DFT results

Task: estimate the PBE result for the (010) orthorhombic AuCuSn$_2$ surface (Imm2, No. 44) (d$_{slab}$ = 16.0 Å).
Answer: density of states within about 0.2 eV of the Fermi level 0.463 states/eV per atom

Task: estimate the rev-vdW-DF2 result for Ga incorporated on the Sn sublattice (site 3 of 3) in tetragonal CuSn$_3$O$_4$ (P4mm, No. 99) (1 out of 12).
Answer: lattice constant a 3.876 Å, lattice constant c 8.828 Å, mean distance from the doped site to its 4 nearest neighbours 1.908 Å and change in volume per atom -0.536 %